Within DFT-r2SCAN, the 24 Zn atoms in amorphous GaZnO_x (Ga/Zn = 2/1) (defect-free, melt-quenched sample 8) (remark: not checked against measurements; a learned potential made the glass) is found to have a mean initial-state Zn 1s binding-energy shift (of the 3 bonded to 3 O, relative to the mean of all) of 0.71 eV and a mean initial-state Zn 1s binding-energy shift (of the 20 bonded to 4 O, relative to the mean of all) of -0.12 eV.